First-principles data

MgHfO$_{3}$ (magnesium hafnate) (R3c, #161) by PBE → magnetic moment 0.00 μB per atom
BaSrAsI (P6$_{3}$mc, #186) by r2SCAN → density 4.51 g/cm³, cohesive energy 3.71 eV/atom